optPBE-vdW gives neutral P on the Al site (P_Al) (site 3 of 3) in Ga₅Al₃P₂As₆ (space group Pm) (32-site supercell, all Δμ = 0 relative to the elemental phases) (remark: doubtful: it includes the strain energy of another functional's geometry) a defect formation energy of 2.82 eV.